crystal; symmetry; case; theory; remark; calculated minimum vertical band gap [eV]
LiSbO3; R-3c; -; DFT-r2SCAN; -; 2.909
monoclinic Rb2TeO2F4 (110); C2/m; 10.4 Å film; DFT-HSE06; -; 5.282
BaCuSbSe3; P21/m; (010) surface, 8.2 Å film; DFT-PBEsol; -; 0.977
orthorhombic SnGeTe2; Pmc21; 2D sheet, 2 layers; DFT-HSE06; doubtful: the cells may differ in a second way, such as a distortion that only some of them made, so their differences needn't come from the stated change; 0.851